{"compound": "RuCl₂(CO)/RuAl(100) (Al-terminated)", "method": "rev-vdW-DF2", "shortest Ru-Al distance (adsorbate Ru, surface Al) [Å]": 2.41, "shortest C-Al distance (adsorbate C, surface Al) [Å]": 2.43, "shortest O-Al distance (adsorbate O, surface Al) [Å]": 2.04, "shortest Cl-Al distance (adsorbate Cl, surface Al) [Å]": 2.27, "Ru–C bond distance in the adsorbate [Å]": 1.78, "C–O bond distance in the adsorbate [Å]": 1.24}